DFT results

[PBEsol on HSE06 geometries] wurtzite gallium mononitride, complex formed by Sc at the Ga position and Li at the Ga position, charge 0, spin 1, about Cs symmetry, nucleus: Ga with 4 N at 1.93 to 1.96 Å, 1.96 Å from the atom with the most spin, mean of 2 alike: nuclear quadrupole coupling constant (NQCC) of gallium-69 = 8.88 MHz, Voronoi atomic spin population ρ = 0.000 electrons